1. boron at a Σ13 (431)[1̄11] symmetrical tilt grain boundary in body-centered cubic molybdenum, number of solute atoms per unit GB area = 0.99 nm⁻²: RPBE (remark: the same calculation in r2SCAN missed its lab check) segregation energy from its most stable site in bulk Mo (negative if bound) (most stable site) -2.35 eV